Calculated properties

r2SCAN run on Cs5Ga2 (space group P4/mmm) finished: calculated band gap = 0.00 eV
HSE06 run on InGeTe3 (space group P-31m) finished: calculated band gap = 1.05 eV
HSE06 run on LiVFeGe (space group F-43m) finished: calculated band gap = 0.00 eV
r2SCANh run on K2CdSnTeSeS2 (space group Cm) finished: calculated band gap = 2.86 eV